When YSc2Hf3Ir6 in Immm is calculated with MACE-MPA-0 (machine-learned potential), the highest Γ-point phonon frequency of the simulation cell is 248.0 cm-1, the ν (Hill average) is 0.409, the polycrystalline longitudinal elastic wave velocity vl is 3.754 km/s, the aggregate shear-wave velocity VS is 1.475 km/s and the elastic-constant Debye temperature TD is 190.5 K.

When ordered Hf0.5Zr1.5V2C3N in Pm is calculated with DFT-PBEsol, the highest Γ-point phonon frequency of the simulation cell is 690.7 cm-1.

When ordered CuFeCoSn1.5Ge0.5 in Pmm2 is calculated with DFT-r2SCAN (remark: doubtful), the highest Γ-point phonon frequency of the simulation cell is 286.2 cm-1 and the mixing enthalpy with respect to Pmma CuFeCoGe2 and Pmma CuFeCoSn2 is 4.616 meV atom⁻¹.

When Au2InBSe4 in I-4 is calculated with PET-OMat-S (machine-learned potential), the highest Γ-point phonon frequency of the simulation cell is 504.4 cm-1.

When ordered Mg1.5Zn1.5BN3 in I4mm is calculated with MACE-MPA-0 (machine-learned potential), the highest Γ-point phonon frequency of the simulation cell is 1733 cm-1 and the mixing enthalpy with respect to P4/mmm Mg3BN3 and P4/mmm Zn3BN3 is -6.805 meV atom⁻¹.

When ZrFeNi2Pd2 in Imm2 is calculated with EAM (force field), the highest Γ-point phonon frequency of the simulation cell is 379.6 cm-1.

We ran PET-MAD-S 1.6 (machine-learned potential) on ordered AgCNTe0.5S0.5 in Pmn21 and found that its highest Γ-point phonon frequency of the simulation cell is 2118 cm-1 and its mixing enthalpy with respect to Pnnm AgCNS and Pnnm AgCNTe is 12.71 meV atom⁻¹.

When BaSbO3 in C2/m is calculated with MACE-MPA-0 (machine-learned potential), the highest Γ-point phonon frequency of the simulation cell is 563.8 cm-1.

We ran SevenNet-l3i5 (machine-learned potential) on Ca2Ag2BiSb in Pmc21 and found that its highest Γ-point phonon frequency of the simulation cell is 156.4 cm-1 and its mixing enthalpy with respect to Pnma CaAgSb and Pnma CaAgBi is 1.674 meV atom⁻¹.

We ran DFT-r2SCAN on KIBr in C2/m and found that its highest Γ-point phonon frequency of the simulation cell is 178.4 cm-1.

When CaZn3RuO6 in R-3c is calculated with SevenNet-l3i5 (machine-learned potential), the highest Γ-point phonon frequency of the simulation cell is 641.0 cm-1.

When K2MnI3Cl3 in Fmm2 is calculated with PET-OMat-S (machine-learned potential), the highest Γ-point phonon frequency of the simulation cell is 337.6 cm-1.

When Sc2Mn3Zn2Cd2 in Fmm2 is calculated with SevenNet-0 (machine-learned potential), the highest Γ-point phonon frequency of the simulation cell is 212.6 cm-1 and the mixing enthalpy with respect to Fmmm Sc2Mn3Zn4 and Fmmm Sc2Mn3Cd4 is 6.014 meV atom⁻¹.